TlPaO3 (Pm-3m) by r²SCAN => electronic contribution to the dielectric constant from r2SCAN 5.54
CaAgP (P63/mmc) by HSE => computed energy band gap 0.8 eV
Hf2CuAs (P21/m) by r²SCAN => net magnetization 0.0 Bohr magnetons per atom
Sc4AuGa3 (001) surface (P4/mmm) by r2SCAN+rVV10 => surface energy 1.7 J/m²
ZrOs (Pm-3m) by DFT-LDA => net magnetization 0.0 Bohr magnetons per atom
USb2O6 (C2/m) by r2SCAN+rVV10 => E_exf 35.7 meV/Å^2, E_exf (no vdW term) 17.51 meV/Å^2
Ti4MoCo (Cmmm) by r²SCAN => incompressibility 135 GPa
Sc6Ir2O (P21/c) by r²SCAN => surface energy of the most stable facet and termination 1.29 J/m², electron work function for the energetically most favorable surface orientation and termination 2.84 eV